{"formula": "monoclinic HfO2", "sg": "P21/c", "case": "In on Hf's site next to a vacancy of O, on the O site with 3 Hf neighbours at a mean 2.08 Å, net spin 1 μB at charge 0 and 0 μB at charge -1", "xc": "DD-r²SCAN + one-dimensional multiphonon theory with HSE06 coupling", "remark": "one charge is never the lowest (negative U); one vibration describes it poorly; depends on where the coupling is taken; such values missed their lab check badly, and real capture can be far faster", "electron capture cross section by direct multiphonon emission at 300 K for the defect in charge state 0 [cm²]": 6.8e-19}
{"formula": "4H-silicon carbide", "case": "complex of substitutional B on the Si site and a vacancy on the Si sublattice, at two h-type Si lattice sites, spin moment 1 μB in the 0 charge state and 0 μB in the -1 charge state", "xc": "HSE06 + one-dimensional multiphonon theory", "remark": "the same atoms are lower as another defect; may be a broken-symmetry spin state; the spin is unsure; from an extrapolated curve; other routes probably dominate; near or past the s-wave limit, so it only shows fast capture; such values missed their lab check badly, and real capture can be far faster", "direct MPE hole capture cross section at 300 K (initial charge -1) [cm²]": 3.1e-15, "direct MPE hole capture cross section at 150 K (initial charge -1) [cm²]": 5e-15, "direct MPE hole capture cross section at 450 K (initial charge -1) [cm²]": 3e-15, "hole trapping coefficient at 300 K via direct multiphonon emission, trap charge state -1 prior to capture [cm³/s]": 2.9e-08, "activation energy of the hole capture cross section near 300 K for charge state -1 [eV]": -0.01}